Computed values

DFT (PBEsol) predicts that interstitial Cu (Cu_i) diffusion in sinoite (Si2N2O) (path: the lowest for long-range travel along one line, charge 0) (remark: the supercell may bias an open shell's anisotropy; not checked against measurements) has a lowest principal value of the migration dipole tensor, P_saddle − ⟨P_ground⟩ with the ground state averaged over its orientations (positive when it dilates the lattice) of -2.5 eV, an intermediate principal component of the activation elastic dipole, saddle point minus orientation-averaged ground state (positive if it expands the crystal) of 1.5 eV and a max. principal value of the migration dipole tensor, transition state minus orientational average of the ground state (> 0 for expansion) of 1.6 eV.

DFT (r2SCAN) predicts that an O atom (bonded to 4 Zn at 1.90 to 2.01 Å) in Ga-Zn-O in the amorphous phase (Ga:Zn at. ratio 1:2) (defect-free, quenched sample 5) (remark: such values missed their lab check; a learned potential made the glass) has a nuclear quadrupole coupling constant C_Q of ¹⁷O of -1.29 MHz and an EFG asymmetry parameter η of 0.39.

r2SCAN on r2SCAN+rVV10 geometries gives a Mg atom (in C5H5Mg; bonded to 5 C, and to 3 O of the surface) of the adsorbed product of the step O-H* + MgCp2 → O-Mg(C5H5)* + CpH on (010) β-Ga2O3 hydroxylated to 5.8 bridging and 5.8 terminal OH/nm² (coverage 0.73 per nm²) (remark: the product may have lower forms) a Bader effective charge of magnesium in the ground state of 1.68 e, a Q_Bader of Mg (final state, incl. core-hole charge) of 2.25 e and a change in adsorbate Bader electron population from the ground state to the core-hole state (overestimates electron transfer) of 0.22.

HISS + one-dimensional multiphonon theory with HSE06 coupling gives a Ti vacancy in anatase (TiO2) (net spin 1 μB at charge -1 and 0 μB at charge -2, in a metastable form at charge -2) (remark: one charge is never the lowest (negative U); such values missed their lab check badly, and real capture can be far faster) a direct multiphonon electron capture cross-section at 300 K, charge state -1 of 2e-16 cm².

rev-vdW-DF2 predicts that the band of the O-H stretch of hydrogen-bonded OH bonded to two Hf (the 3rd highest in wavenumber of 3 such; one mode per cell) at the reacting site before the step O-H* + (O)2HfCl2* → (O)3HfCl* + HCl (earlier: HfCl4 binds at O-H and loses Cl as HCl, then the grafted group loses Cl as HCl to another O-H; one surface proton had also moved) on hydroxylated monoclinic HfO2(001) slab carrying 7.6 bridging OH groups per square nanometer (1.1 nm² cell) (remark: not checked against measurements) has an IR intensity per cell with the field normal to the surface of 1.2 km/mol.

rev-vdW-DF2 predicts that SiF4 adsorbed on Pt(111) (remark: this method missed its lab check on binding energies) has a Gibbs adsorption energy within the harmonic approximation at 200 °C and 10 Pa of 0.86 eV, a Gibbs adsorption energy within the harmonic approximation at 300 °C and 10 Pa of 1.06 eV and a Gibbs adsorption energy within the harmonic approximation at 400 °C and 10 Pa of 1.27 eV.

r2SCAN ΔSCF predicts that a Zn atom (neighbours O at 1.94, 1.99 and 2.01 Å; H at 1.68 Å; nearest metal Zn at 2.94 Å; 1.68 Å from the defect) at an O vacancy holding two H (charge +2; as one H on metal and a hydroxyl; the missing O was bonded to 2 In and 2 Zn; nearest metals Zn at 1.9 Å, In at 2.4 Å, Zn at 2.7 Å, In at 2.7 Å and Zn at 3.1 Å) in In-Zn-O in the amorphous phase (In:Zn at. ratio 1:2) (remark: not checked against measurements; a learned potential made the glass; without the cell's charged background, about 0.2 eV higher per unit of positive charge) has a Zn 2p chemical shift in binding energy, referenced to the average of all Zn sites in the defect-free film of 0.44 eV.

r2SCAN+rVV10 predicts that the band of the antisymmetric Ti-Cl stretch of Cl bonded to Ti (mixed with the bend of OH bonded to Hf and Ti; skeletal bend at Ti bonded to three Cl and two O; the lower in wavenumber of 2 such; one mode per cell) at the reacting site after the step Hf-O-H* + TiCl4 → Hf-O-TiCl3* + HCl (earlier: HfCl4 binds at O-H and loses Cl as HCl, then H2O replaces the grafted group's Cl with OH, releasing HCl (three times)) on Q³ α-cristobalite SiO2(101) surface (4.9 SiOH nm⁻²) (1.6 nm² cell) (remark: the product may have lower forms) has an average length of the stretching bonds of 2.202 Å, a Cartesian harmonic force constant k coupling the two atoms along their bond of 14.0 eV/Å² and a weight of the assigned motion in the band of 46 %.

DFT (r2SCAN) gives cleavage on the (0001) plane of BeO (P63mc) (wurtzite structure, cut between atomic planes 1.65 Å apart, with Be outermost on one side and O on the other) a surface broken bond density Db of 15.9 per nm² and a longitudinal stiffness coefficient C_nnnn along the plane normal n of 491 GPa.

DFT (r2SCAN) gives substitutional Sn on an In site near the amorphous Al2O3/amorphous In3GaZn2O8 interface (6.6 Å into the amorphous In3GaZn2O8 from interface 1, at a site bonded to 6 O, Fermi level at the VBM of amorphous In3GaZn2O8, against grey Sn and tetragonal In) (remark: one site in one model; not checked against measurements) a defect formation energy E_f for q = +1 of -1.65 eV.

ωB97M-V/SMD//B3LYP-D4 gives the first intermediate in the aqueous cleavage of the Si-O bond of SiF3-OZr(OH)3 (a cluster model of a silicate of Zr) by HF (3 further explicit waters, etchant at 1 mol/L, associative path; at this point: adduct) a Wiberg bond index (WBI) for the Si-O bond to the departing group of 0.76, an IAO charge on the central Si atom of 2.03 e and an IAO atomic charge on the departing O atom of -0.94 e.

PBEsol ΔSCF on r2SCAN+rVV10 geometries gives an N atom (bonded to N, and to N and Si of the surface) of intact adsorbed N2O on beta-Si3N4 (0001) (clean surface) (coverage 0.67 per nm²) (remark: not checked against measurements; the surface is metastable, as it has a lower form; less sure, as electrons probably drifted into a level that the hole pulls down) a ΔBE(N 1s) vs. N bonded to N in N2O(g) of -1.13 eV.

HSE06-D3//r2SCAN+rVV10 predicts that Hf(NMe2)4 adsorbed on bare zinc-blende ZnS(110) (coverage 0.82 per nm², intact) (remark: the same calculation in r2SCAN+rVV10 missed its lab check) has an adsorption energy E_ads (negative = exothermic) of -2.15 eV.

RPBE-D3//r2SCAN+rVV10 predicts that pyridine adsorbed on bare InAs(110) (coverage 0.64 per nm², intact) (remark: the same calculation in r2SCAN+rVV10 missed its lab check) has an adsorption energy E_ads (negative = exothermic) of -0.96 eV.

transition-state theory on PBEsol with r2SCAN+rVV10's prefactor gives a single iron atom on the (100) face of rhodium (remark: the same calculation in r2SCAN+rVV10 missed its lab check on barriers) a site-to-site jump frequency per path along the easiest direction at 25 °C of 0.0017 s⁻¹, a site-to-site jump frequency per path along the easiest direction at 100 °C of 2.0 s⁻¹, a site-to-site jump frequency per path along the easiest direction at 250 °C of 6700 s⁻¹ and a site-to-site jump frequency per path along the easiest direction at 400 °C of 600000 s⁻¹.

optB88-vdW//rev-vdW-DF2 gives the reaction Al(dmap)Cl* → AlCl* + dmap* on Al-terminated Ni2Al3(10-11) (dmap: 1-dimethylamino-2-propoxide) (remark: the same calculation in rev-vdW-DF2 missed its lab check; DFT didn't follow the whole path) a forward barrier Ea,fwd, referenced to the adsorbed reactant of 1.24 eV.

ωB97M-V/SMD//B3LYP-D4 predicts that the aqueous cleavage of the Ge-Si bond of GeH(OH)2-SiH3 (a cluster model of SiGe) by HF2⁻ with NH4⁺ (3 further explicit waters, etchant at 1 mol/L, its parts already together, an alternative to the lowest path found, associative path) (remark: this method missed its lab check; rough, as a constrained structure stands in for a saddle; ωB97M-V's barriers for Ge and SiGe are far above those from measured etch rates) has an overall free-energy barrier ΔG‡ (25 °C, largest climb from the reactants or any earlier minimum) of 153.1 kJ mol⁻¹.

DFT (r2SCAN) predicts that an extra Mo atom in amorphous Ge2As3Se5 (charge +2, mean over cells' lowest sites) (remark: a learned potential made the glass; the guest binds to a flaw of the glass in some cells) has a net atomic charge of Mo from Bader analysis of 1.13 e and a total magnetic moment of 2 μB.

RPBE//r2SCAN+rVV10 gives the etch step (*C)Si(OH)3 + H2O(g) → *CH + Si(OH)4(g) (H2O breaking the last Si-C back bond; once the site has reacted with 2 H2O) on (0001) face of 4H-SiC with one hydrogen atom bonded to every surface silicon atom (0.98 nm² cell) (remark: not checked against measurements; may include the relief of strain in an etched pit; on the hexagonally stacked one of this polytype's two terraces) an overall reaction energy (isolated reactants to isolated products) of -3.67 eV, a reaction energy from separated reactants to adsorbed products of -3.53 eV and a desorption energy of the gas-phase product of -0.14 eV.

DFT (r2SCAN) gives an In atom (bonded to 4 O; 3.86 Å from the defect) at an O vacancy holding two H (charge 0; as two H on metals; the missing O was bonded to 3 In and 1 Zn; nearest metals In at 2.0 Å, Zn at 2.1 Å, In at 2.2 Å, In at 2.3 Å and Zn at 3.6 Å) in amorphous mixed oxide of indium, gallium and zinc in the atomic proportions 2:1:2 (remark: not checked against measurements; a learned potential made the glass; with the core hole its sign may differ) an initial-state In 1s binding energy relative to the average for indium in the defect-free film of 0.30 eV and an In 1s binding energy shift in the initial-state approximation, relative to the same atom without the defect of -0.11 eV.

HSE06 on r2SCAN geometries predicts that an O atom (bonded to 3 Ga at 1.80 to 2.13 Å) in Ga-Zn-O in the amorphous phase (Ga:Zn at. ratio 5:1) (defect-free, quenched sample 8) (remark: such values missed their lab check; a learned potential made the glass) has a nuclear quadrupole coupling constant C_Q of ¹⁷O of 5.59 MHz.

RPBE gives a single carbon atom on the (0001) face of zirconium (remark: not checked against measurements; the adatom is metastable, as it's lower once it enters or rearranges the surface; the program warned about an electronic state; the slab's magnetism may be an artefact) an energy change on adsorbing an isolated atom on the surface (negative if bound) of -7.839 eV.

hybrid DFT (HSE06) predicts that Al on Zr's site next to W on Hf's site in HfZrO4 (Pc) (polar orthorhombic phase, Hf and Zr in alternate (001) planes, charge +2, spin 1/2, about C1 symmetry, nucleus: Zr with 7 O at 2.06 to 2.30 Å, 3.64 Å from the atom with the most spin) (remark: the isotropic part lacks core polarization) has an axial hyperfine parameter b of ⁹¹Zr (defined by A∥ = a + 2b) of -0.25 MHz.

DFT (PBEsol) gives Au6 adsorbed on single-layer 1T-SnS2 (lowest form found, unreacted with the surface) (remark: the same calculation in r2SCAN+rVV10 missed its lab check; rests on an intact structure that is metastable against reacting with the surface) an energy gain per atom on clustering of isolated adatoms (positive if clustering is favorable) of 0.76 eV and an energy cost of splitting off one atom as an isolated adatom of 1.00 eV.

PBE0-D3(BJ) on r2SCAN+rVV10 geometries gives the reaction Zr-O + NH3 → Zr-NH2 + H-O of one molecule with one Zr-O bond in a-Zr2Al2O7 (at one 2.17 Å bond picked for a low transition state, with the attacked Zr bonded to 7 O, and the leaving O to 1 Al and 2 Zr at angles of 99° and 138° to the bond) (remark: not checked against measurements; a learned potential made the glass; the search is unsure in glasses with a metal) a pre-reactive complex energy relative to the separated reactants (free molecule and empty glass) of -0.33 eV.

DFT (r2SCAN) predicts that an In atom (bonded to 5 O; to 4 O without the defect; 2.52 Å from the defect) at interstitial H (charge -1; as a hydroxyl; nearest metals In at 2.5 Å, In at 2.5 Å, Zn at 2.9 Å, In at 2.9 Å and Zn at 3.0 Å) in amorphous mixed oxide of indium, gallium and zinc in the atomic proportions 2:1:3 (remark: such values missed their lab check, which had only other elements; a learned potential made the glass; metals trap two of the electrons, and in HSE06 such forms are almost never as stable as charge +1; includes a lasting rearrangement of the glass) has a C_Q(¹¹⁵In) of -137 MHz and an EFG asymmetry parameter η of 0.47.

LDA on r2SCAN+rVV10 geometries predicts that a shorted capacitor of tetragonal (P4mm) KNbO3 (001) between V(001) electrodes (16 cation planes thick, ending in NbO2 below and KO above, bcc V strained to fit the film, abrupt single-domain model, polarized away from the top interface, reached by spontaneous reversal from the opposite polarity) (remark: the same calculation in HSE06 missed its lab check; the electrode is strained by up to 5.8%; sensitive to the k-mesh; carriers spilled into the film in r2SCAN+rVV10, so barriers and fields reflect a pinned band edge, not the interface) has an electron injection barrier at the electrode from which the polarization points away of -0.41 eV, an electron SBH at the interface on the head side of the polarization vector of -0.27 eV, a Φp (P pointing away from the interface) of 1.94 eV and a hole barrier height for polarization directed toward the interface of 1.79 eV.

PBEsol on rescaled r2SCAN geometries gives a N interstitial in Si2 Ta1 (#180) (under 1 bar each of NH3 and H2, if no compound forms) (remark: not checked against measurements) a common logarithm of the equilibrium N-to-host atom ratio in solid solution at 100 °C of -33.7, a common logarithm of the equilibrium N-to-host atom ratio in solid solution at 400 °C of -18.2 and a common logarithm of the equilibrium N-to-host atom ratio in solid solution at 800 °C of -10.9.

HSE06 on r2SCAN+rVV10 geometries gives HfO2:La (6.25 cat%) in the monoclinic P21/c phase with compensating V_O on 1.56% of sites (clamped to the polar phase's (111) plane at -3% biaxial strain, in its own lowest orientation, one quasi-random Hf30La2O63 cell) (remark: not checked against measurements) a highest occupied level relative to that of the polar Pca2_1 film, aligned at the anions of -0.02 eV and a conduction band minimum relative to that of the polar Pca21 film (aligned at the anions) of -0.30 eV.

r2SCAN on r2SCAN+rVV10 geometries gives one Ne atom in amorphous Y2Si2O7 (at one cell's lowest site, centred 2.57 Å from the nearest atom of the undisturbed glass, closest contact Ne to O 2.63 Å) (remark: not checked against measurements; a learned potential made the glass) a gas insertion energy E_ins (w.r.t. the free gas, negative for binding) of 0.06 eV.

DFT (r2SCAN) predicts that cleavage on the (10-11) plane of Re (P63/mmc) (cut between atomic planes 1.75 Å apart) (remark: in r2SCAN the structure is unstable, or nearly so, even before it's strained) has a rigid-body separation energy E_sep at a crack opening of 0.15 Å of 0.215 J/m^2, a rigid-body separation energy E_sep at a crack opening of 0.3 Å of 0.744 J/m^2, a rigid-body separation energy E_sep at a crack opening of 0.45 Å of 1.427 J/m^2, a rigid-body separation energy E_sep at a crack opening of 0.54 Å of 1.862 J/m^2, a rigid-body separation energy E_sep at a crack opening of 0.6 Å of 2.153 J/m^2 and a rigid-body separation energy E_sep at a crack opening of 0.8 Å of 3.091 J/m^2.

DFT-LDA predicts that HfO2:Er (6.25 cat%) in the monoclinic P21/c phase with compensating V_O on 1.56% of sites (clamped to the polar phase's (111) plane at 0% biaxial strain, in its own lowest orientation, one quasi-random Hf30Er2O63 cell) (remark: not checked against measurements; the monoclinic phase is strongly distorted) has an energy relative to the polar o-phase (Pca2_1) film of 53.0 meV per formula unit.